{"compound": "GaAlNP", "space_group": "P3m1", "method": "PET-OMAD-S+D3(BJ) (machine-learned potential)", "wavenumber of the lowest-lying optical phonon at the Brillouin zone centre (negative if imaginary) [cm^-1]": 110.3}
{"compound": "Al2NP", "space_group": "P3m1", "system": "(0001)-plane biaxial strain: +1.2%", "method": "PET-OMat-S (machine-learned potential)", "wavenumber of the lowest-lying optical phonon at the Brillouin zone centre (negative if imaginary) [cm^-1]": 145.7}
{"compound": "MnCoNi6", "space_group": "P4/mmm", "method": "PET-OMat-S (machine-learned potential)", "wavenumber of the lowest-lying optical phonon at the Brillouin zone centre (negative if imaginary) [cm^-1]": 151.7}
{"compound": "4H-Ag", "space_group": "P63/mmc", "system": "+1.5% strain along [1-100], no Poisson relaxation", "method": "PBEsol", "wavenumber of the lowest-lying optical phonon at the Brillouin zone centre (negative if imaginary) [cm^-1]": 50.92}
{"compound": "CoRh2CuAl8", "space_group": "Cmmm", "method": "MACE-MPA-0 (machine-learned potential)", "wavenumber of the lowest-lying optical phonon at the Brillouin zone centre (negative if imaginary) [cm^-1]": -59.65}
{"compound": "AlPS4", "space_group": "P-42c", "method": "LDA", "wavenumber of the lowest-lying optical phonon at the Brillouin zone centre (negative if imaginary) [cm^-1]": 72.61}
{"compound": "W2MoSi6", "space_group": "C222", "system": "uniaxial strain ∥ [001]: -0.5%", "method": "optB88-vdW", "wavenumber of the lowest-lying optical phonon at the Brillouin zone centre (negative if imaginary) [cm^-1]": 145.5}
{"compound": "Li2PbIn", "space_group": "P4/mmm", "method": "PBE", "wavenumber of the lowest-lying optical phonon at the Brillouin zone centre (negative if imaginary) [cm^-1]": -34.53}